A (110)-oriented surface of Mg4ZrAg5 [No. 123] (film 6.8 angstroms in thickness) was studied in r2SCAN+SOC, where its electron work function equals 3.92 eV. Within WC, a (110)-oriented surface of Ti3MnPd4 [No. 123] (film 10.9 angstroms in thickness) is found to have an electron work function of 4.18 eV. Within PBEsol, a (100)-oriented surface of CaZn2AlSi [No. 119] (film 4.0 angstroms in thickness) is found to have an electron work function of 4.33 eV. The (11-20) surface of Sn2AsTe [R-3m] (6.3 Å film) was studied in PBEsol, where its electron work function equals 4.54 eV. A (110)-oriented surface of Ir2InGa [No. 123] (film 10.5 angstroms in thickness) was studied in r2SCAN, where its electron work function equals 4.86 eV. Within optPBE-vdW, a slab cut parallel to the (100) plane of CaCuAl (thickness ≈ 14 Å, indices referred to the ordered cell) is found to have an electron work function of 4.04 eV. A (10-10)-oriented surface of D019 Fe3Ga (film 4.4 angstroms in thickness) was studied in HSE06, where its electron work function equals 4.61 eV. Within r2SCAN+rVV10, the (100) surface of Pt2Ag5 [C2/m] (8.9 Å film) is found to have an electron work function of 4.99 eV.